Simulation summary

InGaZnO4 with an amorphous structure, O atom (bonded to 1 Ga and 2 Zn at 1.83 to 1.93 Å), pristine, quenched model 4; r2SCAN with semicore states (remark: such values missed their lab check; a learned potential made the glass); C_Q (e²qQ/h) of ¹⁷O 5.16 MHz